First-principles data

crystal, symmetry, method, G [GPa], modulus of elasticity [GPa]
ZnC2S2O6F6, R-3, r2SCAN+rVV10, 14, 34
NiAuSb₄, P2₁/c, r²SCAN, 45, 116
K₃Mn₂O₈, R3̄m, r²SCAN, 17, 42
MgFe₂O₆, P3̄1m, r²SCAN, 82, 208
BiO(NO₃), Aem2, r2SCAN+D4, 21, 52
Li₉CaMg₃, C2/m, r²SCAN, 8, 22
Hf₃AlO, Cmcm, r2SCAN+rVV10, 90, 228
In₃TeS₃, I4̄3m, r²SCAN, 27, 70